Computed values

formula & symmetry & case & method & remark & result \\
\hline
V$_2$IrC & P6$_3$/mmc & (11$\bar{2}$0) surface plane, slab thickness = 7.1 Å & r2SCAN+SOC & doubtful: it includes the strain energy of another functional's geometry & surface energy γ 3.23 J/m^2 \\
Sn$_3$CuAg$_2$ & R$\bar{3}$c & - & DFT-PBEsol & - & volume per atom 21.1 Å3/atom \\
W3CoB3 & Cmcm & Mo substituting for W (15-fold site), 1 in 18 & DFT (LDA) & - & N(E) within ~0.4 eV of E$_F$ 0.433 states/eV per atom \\
CsLaCdTe$_3$ & Cmcm & neutral Te-site vacancy (5-fold site), 36-atom host supercell & B1WC & - & calculated largest energy gap near the Fermi level 2.173 eV; calculated gap between the highest occupied and lowest unoccupied levels 2.173 eV \\
galena (PbS) & Fm$\bar{3}$m & Pb-site Re, 1 out of 16 & r2SCAN-L & - & maximum local spin moment 2.398 Bohr magnetons \\
KCd2Zn2As3 & R-3m & (11-20) surface, 4.2 Å film & DFT-HSE06 & - & calculated lowest direct bandgap 1.935 eV \\
RbAuC$_2$ & P4/mmm & (110) surface plane, slab thickness = 12.6 Å & DFT-HSE06 & - & electron affinity χ 2.34 eV \\
ZnInPS & R3m & Zn-site Ag, 1 out of 7 & DFT-PBEsol & - & calculated largest energy gap near the Fermi level 0.814 eV; calculated gap between the highest occupied and lowest unoccupied levels 0.000 eV \\
Ru$_2$Al$_3$ & I4/mmm & Al-site Ag (next to 6 Al and 8 Ru), 1 out of 15 & DFT-PBEsol & - & substitutional energy 2.78 eV \\
IrCo$_2$Pt & R$\bar{3}$m & (11$\bar{2}$0) surface plane, slab thickness = 4.0 Å & SOGGA & - & N(E) within ~0.2 eV of E$_F$ 1.670 states/eV per atom; maximum local spin moment 1.987 Bohr magnetons \\
CaTiF$_5$ & C2/c & F-site Cl (site 1 of 3), 1 out of 20 & DFT-PBEsol & - & total spin moment per cell 4 Bohr magnetons; maximum local spin moment 0.726 Bohr magnetons \\
stillwellite-type PbBPO$_5$ & - & - & DFT-HSE06 & - & calculated largest energy gap near the Fermi level 6.005 eV; calculated gap between the highest occupied and lowest unoccupied levels 6.005 eV \\
Ti2MoGe2Si4 & - & (001) film, about 13 Å thick (on the ordered crystal's own axes) & HSEsol & - & N(E) within ~0.2 eV of E$_F$ 0.499 states/eV per atom \\
Ta$_2$CoSi$_2$ & C2/m & (100) surface plane, slab thickness = 12.6 Å & DFT-HSE06 & - & electron work function 4.28 eV \\
A15 Nb$_3$Ge & - & Ge-site Na, 1 out of 8 & r2SCAN+SOC & - & N(E) within ~0.4 eV of E$_F$ 1.006 states/eV per atom \\
Ag$_2$Cu$_2$TiS$_4$ & I$\bar{4}$2m & Ti-site Hf, 1 out of 4 & r2SCANh & - & calculated largest energy gap near the Fermi level 2.449 eV; calculated gap between the highest occupied and lowest unoccupied levels 2.449 eV \\
MgZnSnO$_4$ & Imma & - & SevenNet-0 (machine-learned potential) & - & E$_{form}$ -1.91 eV per atom \\
SrMgC2O6 & R-3 & Si substituting for C, 1 in 8 & GW (G0W0@PBEsol) & - & calculated largest energy gap near the Fermi level 7.278 eV; calculated gap between the highest occupied and lowest unoccupied levels 7.278 eV \\
Mg$_6$CdZnS$_8$ & P4/mmm & S-site As (next to 6 Mg), 1 out of 16 & vdW-DF2 & doubtful & total spin moment per cell 0.332 Bohr magnetons; maximum local spin moment 0.095 Bohr magnetons \\
SrMgSn & Pnma & (001) surface plane, slab thickness = 8.7 Å & DFT-PBEsol & - & electron affinity χ 2.39 eV \\
Zr$_7$P$_4$ & P$\bar{1}$ & P-site As (site 4 of 4), 1 out of 16 & WC & - & N(E) within ~0.4 eV of E$_F$ 0.696 states/eV per atom \\
Cs2NpBr6 & Fm-3m & (111) surface, 12.7 Å film & DFT-r2SCAN & - & maximum local spin moment 3.183 Bohr magnetons \\
Co4Pt4Ni & I4/mmm & - & DFT-PBEsol & - & unit-cell parameter a 7.925 Å; unit cell dimension c 3.636 Å; ρ$_{calc}$ 15.63 g cm⁻³; average distance from each atom to its closest neighbor 2.521 Å; minimum distance between any two atoms 2.415 Å \\
LaScO$_3$ & P$\bar{6}$m2 & (11$\bar{2}$0) surface plane, slab thickness = 11.9 Å & DFT-HSE06 & - & E$_{vac}$ − E$_{VBM}$ 5.78 eV \\
Ti$_2$ZnO & Cmcm & (001) surface plane, slab thickness = 6.2 Å & PBEsol+DMFT & - & largest persistent d-electron local moment in the paramagnet 0.355 Bohr magnetons; maximum short-time (τ = 0) d-shell moment 1.716 Bohr magnetons; quasiparticle mass renormalization 1.333 \\
Au3Sn3BiSb2 & P1 & - & vdW-DF2 & - & N(E) within ~0.4 eV of E$_F$ 0.458 states/eV per atom \\
NbMo$_7$ & R$\bar{3}$m & neutral Nb-on-Mo antisite (site 1 of 3), 32-atom host supercell & HSEsol & - & N(E) within ~0.4 eV of E$_F$ 0.397 states/eV per atom \\
Mo$_4$SeTe$_7$ & Cm & neutral Mo-site vacancy (site 4 of 4), 24-atom host supercell & r2SCAN+rVV10 & - & average outward relaxation of the first-neighbor shell around the defect -0.031 Å; largest atomic shift in the host crystal 0.444 Å \\
Ti2V2W3 & R-3m & - & DFT-r2SCAN & - & unit-cell parameter a 4.428 Å; unit cell dimension c 18.83 Å \\
AlSb & - & Sb-site Cl, 1 out of 16 & DFT-r2SCAN & - & unit-cell parameter a 6.174 Å; average bond length at the dopant site (4 nearest neighbors) 2.711 Å; ΔV$_{atom}$/V$_{atom}$ -0.137 % \\
CsO$_3$ & P2$_1$/c & (001) surface plane, slab thickness = 7.7 Å & rVV10 & doubtful: the cells may differ in a second way, such as a distortion that only some of them made, so their differences needn't come from the stated change & electron affinity χ 3.47 eV \\
LaYRu$_4$ & F$\bar{4}$3m & neutral Ru-site vacancy, 24-atom cell, chemical potentials of the pure elements & r2SCAN+SOC & - & formation enthalpy 1.23 eV \\